{"formula": "B2 ruthenium aluminide", "xc": "GGA-PBEsol", "remark": "without LO-TO splitting", "highest phonon wavenumber at q = 0 (without LO–TO splitting) [cm-1]": 322}